DFT results

We ran DFT (PBEsol) on orthorhombic-I zirconia [Pbca, No. 61] (-0.8% biaxial strain parallel to (001)) and found that its strain energy is 1.846 meV atom⁻¹ and its ⟨σ∥⟩ (tension positive) is -2.951 GPa. We ran BLYP on LaIrCoO₆ [P312, No. 149] (at 8 gigapascals) and found that its average DOS within approximately ±0.2 eV of the Fermi level is 0.523 states/eV per atom, its spin polarization near EF is 8.25 % and its largest local spin magnetic moment μ_spin is 0.982 μB. We ran DFT (PBEsol) on Ba₂IrInO₆ [C2/m, No. 12] and found that its formation enthalpy is -1.93 eV/atom. When CoCuIn [I4mm, No. 107] (at 8 gigapascals) is calculated with DFT (r2SCAN), the cell parameter a is 2.990 Å, the c-axis length is 8.842 Å, the ρ_calc is 9.970 g/cc and the mean NN distance is 2.512 Å. When pyrochlore yttrium ruthenate (-3% biaxial strain parallel to (001)) is calculated with hybrid DFT (HSE06) (remark: doubtful: the run may have ended in a false, metastable or unconverged electronic or spin state), the magnetic moment is 0.00 μB/atom. We ran DFT (PBEsol) on Ba3SnTe4 [Pmm2] and found that its hole effective mass (harmonic mean over directions) is 0.459 m_e, its Voigt–Reuss–Hill shear modulus is 15.33 GPa, its modulus of elasticity (Hill average) is 39.51 GPa, its polycrystalline Poisson's ratio ν (Hill average) is 0.289 and its longitudinal acoustic velocity (polycrystalline average) is 3.089 km s⁻¹. We ran PET-MAD-S 1.6 (machine-learned potential) on TaRh [R3̄m, No. 166] and found that its volume per atom is 15.9 Å^3/atom. We ran DFT (PBEsol) on NbMn₈Ni₃ [P3m1, No. 156] and found that its theoretical VBM–CBM gap is 0.00 eV.